r2SCAN meta-GGA run on Fr₂NbSeBr₅ (I4mm), (100) surface plane, 15.1-Å-thick slab finished: EA = 4.69 eV
MS1 run on CoO8Cl2, Br substituting for Cl in a sheet, 1 in 6 finished: EA = 5.56 eV
DFT (PBEsol) run on Pb3Cd2S5 (C2/m), Sb substituting for Pb (site 1 of 2), 1 in 9 finished: unit-cell parameter a = 6.970 angstrom, length of lattice vector b = 4.021 angstrom, c-axis lattice parameter = 16.67 angstrom, average of the 6 shortest interatomic distances from the doping site = 2.773 angstrom, relative change in mean atomic volume = -0.284 %
rVV10 run on Zn₂TeSe (P4mm) finished: modulus of rigidity (Hill average) = 15.28 GPa, VRH Young's modulus = 38.35 GPa, enthalpy of mixing ΔH_mix from the P4/nmm end members ZnTe and ZnSe = 10.33 meV atom⁻¹, Poisson's ratio ν_H in the Hill approximation = 0.255